Simulation summary

Q: What does RPBE on rescaled r2SCAN geometries give for a free-standing 0.39 nm thick (111) film of TaC in Fm-3m, no. 225 (thickness 3 atomic layers, two Ta-terminated surfaces, T = 300 K, I ∥ [10-1]) (remark: not checked against measurements)?
A: The Sharvin conductance per width G_Sh/W at a Fermi-level offset of -0.2 eV is 6.32 G₀/nm, the Sharvin conductance per width G_Sh/W at a Fermi-level offset of -0.1 eV is 5.07 G₀/nm, the Sharvin conductance per width G_Sh/W at a Fermi-level offset of +0.1 eV is 4.09 G₀/nm and the Sharvin conductance per width G_Sh/W at a Fermi-level offset of +0.2 eV is 4.44 G₀/nm.

Q: What does r2SCAN (VASP) give for Te on Se's site at the I2 stacking fault on (0001) in CdSe in P63mc, no. 186 (net charge 0 e) (remark: not checked against measurements)?
A: The E_seg at the site nearest the fault plane, negative for binding is -0.009 eV.

Q: What does PBE0-D3(BJ)/SMD//B3LYP-D4 give for the breaking of the Si-O bond in a cluster model of SiO2, Si(OSiH3)F2-OSiH3, on reaction with F⁻ in the aqueous phase (associative attack at 1 molar etchant, with 2 more water molecules included explicitly) (remark: this method missed its lab check; the change with temperature is unreliable)?
A: The log₁₀(k_TST/s⁻¹) per bond (80 °C, [etchant] = 1 M) is 3.3.

Task: estimate the HSE06-D3(BJ)//r2SCAN+rVV10 result for the etch step (*Ge)(*Si)(*SiH)Ge(OH) + H2O(g) + H2O(g) → (*Ge)(*Si)Ge(OH)2 + *SiH2 + H2O(g) (H2O breaking the Ge-Si dimer bond, with a second H2O as the proton's relay) on Si0.5Ge0.5(100)-2×1 with one H saturating the dangling bond of each dimer atom (reactive Ge (initial bond lengths to O, Si, Si, Ge of 1.81, 2.40, 2.48, 2.45 Å), scission of the 2.48 Å bond, 1.22 nm² supercell) (remark: its k-points omit Γ, so the gap may be too wide; one random arrangement of the alloy).
Answer: calculated gap between the highest occupied and lowest unoccupied levels of the thin slab before reaction, including surface states 2.04 eV, vacuum-aligned HOMO level of the starting slab -5.27 eV, E_LUMO (slab, before reaction, vs. vacuum) -3.23 eV, calculated electronic gap of the thin product slab (surface states included, no gas-phase products present) 2.12 eV, top of the slab's occupied states relative to vacuum at the end of the step, with any evolved gas removed -5.16 eV and E_LUMO − E_vac of the slab (after the step, any gaseous product desorbed) -3.04 eV

Q: What does LAK on r2SCAN geometries give for BAs (F-43m) with Be on 6.25% of the B sites (2.3×10²¹ cm⁻³) (periodic array of neutral dopants, at the undoped r2SCAN lattice, no spin-orbit coupling) (remark: the same calculation in HSE06 missed its lab check)?
A: The hole optical mass is 0.395 m0 and the unscreened plasma energy ħω_p is 2.82 eV.

Task: estimate the r2SCAN ΔSCF on r2SCAN+rVV10 geometries result for a C atom (in C5H5Mg; bonded to H, 2 C and Mg; one of 2 alike) of reacted MgCp2 (split into C5H5Mg (on N and Si) and C5H5 (on Si)) on bare (0001) β-Si3N4 (θ = 0.67 nm⁻²) (remark: not checked against measurements; the surface is metastable, as it has a lower form; other products may be lower).
Answer: C 1s CLS (zero at C attached to H, 2 C and Mg in gas-phase Mg(Cp)2) 0.23 eV, initial-state effect on the C 1s BE shift relative to the C atom bonded to H, 2 C and Mg in MgCp2 vapor 1.60 eV and core-hole screening (final-state) term of the C 1s shift relative to C bonded to H, 2 C and Mg in gaseous bis(cyclopentadienyl)magnesium -1.37 eV

Task: estimate the harmonic transition-state theory on rev-vdW-DF2 result for SiH3Cl* → SiH2Cl* + H* on the Si-terminated NiSi2(111) surface with 1.7 PF3/nm² preadsorbed (1.15 nm² surface supercell) (remark: this method missed its lab check on clean surfaces' barriers).
Answer: log10(k_f/s⁻¹) at 200 °C 5.5, log10(k_f/s⁻¹) at 300 °C 6.6, log10(k_f/s⁻¹) at 400 °C 7.4 and log10 of the probability of reaction per impinging gas molecule at 300 °C, provided the layer does not block it -5.8

Q: What does HSE06 on r2SCAN geometries give for an O atom (bonded to 4 Zn; 3.46 Å from the defect) at an O vacancy (charge +2; the missing O was bonded to 4 Zn; nearest metals Zn at 2.1 Å, Zn at 2.6 Å, Zn at 2.7 Å, Zn at 2.8 Å and Zn at 3.4 Å) in amorphous Ga-Zn mixed oxide with a molar Ga-to-Zn ratio of 1:5 (remark: such values missed their lab check; a learned potential made the glass)?
A: The ¹⁷O quadrupole coupling C_Q (eQV_zz/h) is -2.13 MHz.

Q: What does ωB97M-V/SMD//B3LYP-D4 give for oxidation of GeH3-H at its Ge-H bond by H2O2 with F⁻ ions in aqueous solution (3 extra waters included explicitly, relative to the preassociated etchant at 1 M, single-step oxidation path) (remark: this method missed its lab check; the change with temperature is unreliable; probably too high, as this functional overestimates saddles with a long O-O bond; ωB97M-V's barriers for Ge and SiGe are far above those from measured etch rates)?
A: The Gibbs free energy of activation ΔG‡ at 80 °C for the greatest climb from the reactants or any previously reached minimum is 172.4 kJ mol⁻¹ and the log10 of the Eyring rate constant per bond (s⁻¹) at 80 °C and 1 M preassociated etchant is -12.6.

Task: estimate the PBEsol result for a coherent periodic TiO2/GeO2 multilayer in the anatase structure with (100)-oriented layers (2 and 1 cation planes in turn, stress-free, space group Imma, the ideal anatase cell's axes, single domain at 0 K and fixed strain) (remark: the same calculation in r2SCAN+rVV10 missed its lab check).
Answer: ε_r (E ⊥ layers, between ±1 MV/cm) 32.5, out-of-plane ΔP at E = 1 MV/cm 2.79 μC cm⁻² and capacitive energy density with an electric field of 1 MV/cm across the layers 1.39 J/cm³

Q: What does LDA + Kubo-Greenwood on PBEsol geometries give for randomly placed Ge atoms on Al sites in RuAl in Pm-3m (6.1 per 100 lattice sites, or 12% of the Al sites, atoms at rest, averaged over directions) (remark: the extrapolation to zero broadening is over 20% unsure)?
A: The residual (zero-temperature) resistivity is 2.4 μΩ-cm and the concentration-normalised residual resistivity of the defects is 0.39 μΩ cm per % of sites.

Task: estimate the r2SCAN on HSE06 geometries result for a complex of an Al dopant on a La site and a Sr dopant on a La site (Al_La–Sr_La) in hexagonal La2O3 (charge state 0, total spin 1/2, approximate point group C1) (remark: a lower, rearranged state exists).
Answer: total spin population on the Al atoms 0.00 electrons, total spin population on the La atoms -0.01 electrons, total spin population on the O atoms 1.01 electrons and total spin population on the Sr atoms 0.00 electrons